{"formula": "RhAl", "sg": "Pm-3m", "case": "one S atom captured by the Rh monovacancy, S with 8 Al and 5 Rh neighbors", "xc": "r2SCAN", "shortest S-Al distance [Å]": 2.40, "shortest S-Rh distance [Å]": 2.53, "distance of S from the nearest ideal Rh site (a vacated one) [Å]": 0.49}